First-principles data

Formula	Space group	Case	Functional	Remark	Result	lab value
K2YSbTe4	P2/m	bismuth incorporated on the tellurium sublattice (Bi_Te) (next to 2 Sb and 1 Y), substituted fraction x = 1/16	r2SCAN	-	calculated maximum gap around the Fermi energy 1.314 eV; calculated HOMO-LUMO gap 0.000 eV	-
ScSe2	P-1	two-dimensional crystal, number of layers: 2	LDA	-	electron band mass 0.81 m₀	-
ordered Rb0.5K0.5Ba2BiO5	C2/m	-	MACE-MPA-0 (machine-learned potential)	-	ΔEf -1.99 eV per atom	-
CsSnFBr2	P21/m	(010) surface, 8.7 Å film	HSE06	doubtful: the cells may differ in a second way, such as a distortion that only some of them made, so their differences needn't come from the stated change	ionization potential 6.15 eV	-
YNiCu	Pmma	neutral yttrium-on-copper antisite defect (Y_Cu), supercell size: 24 atoms, reference: pure elements	HSE06	doubtful: it includes the strain energy of another functional's geometry	E_form 1.80 eV	-
FeP4	C2221	(010) surface, 10.1 Å film	r²SCAN+rVV10	-	calculated Eg 0.29 eV	bulk FeP4 (monoclinic, P21/c): band gap = 0.32 eV (300 K, thermal gap, twice the resistivity activation energy, resistivity vs temperature)
ordered HgS0.2Se0.2Te0.6	Cm	bismuth incorporated on the tellurium sublattice (Bi_Te) (site 3 of 3), substituted fraction x = 1/9	rMS-RPBEl	doubtful	net magnetic moment of the simulation cell (spin only) 0.420 μ_B; largest local magnetic moment (spin contribution) 0.063 μ_B	-
Cu2HgSiS3Te	Cm	gallium incorporated on the silicon sublattice (Ga_Si), substituted fraction x = 1/4	HSE06	doubtful: a missing or small moment may come from starting with too little spin, or none	substitution energy E_sub 0.39 eV	-
ScPtAgZn	F-43m	-	SCAN+rVV10	doubtful: it includes the strain energy of another functional's geometry	ΔEf -0.70 eV per atom	-
Sc6PdSi2	P-62m	-	MS1	doubtful: it includes the strain energy of another functional's geometry	ΔEf -0.57 eV per atom	-
NiCu6	C2/m	(001) surface, 7.5 Å film	PBEsol	-	surface energy γ 1.95 J/m^2	-
Sr7Bi3O2	I4/mmm	lanthanum incorporated on the strontium sublattice (La_Sr) (site 3 of 3), substituted fraction x = 1/14	r²SCAN+SOC	-	N(E) within ~0.4 eV of EF 0.472 states/eV per atom	-
(10-10) La2Sc surface	R32	thickness t = 5.3 Å	r²SCAN+SOC	doubtful: it includes the strain energy of another functional's geometry	surface energy γ 0.86 J/m^2	-
ordered CdS0.25Se0.5Te0.25	R3m	-	r2SCAN	-	calculated maximum gap around the Fermi energy 0.272 eV; calculated HOMO-LUMO gap 0.272 eV	-
Zr6AuSn	Pm-3	gallium incorporated on the tin sublattice (Ga_Sn), substituted fraction x = 1/4	r2SCAN	-	substitution energy E_sub 0.28 eV	-
(110) BeSnSb2 surface	I-42d	thickness t = 14.9 Å	PBEsol	-	calculated Eg 0.00 eV	-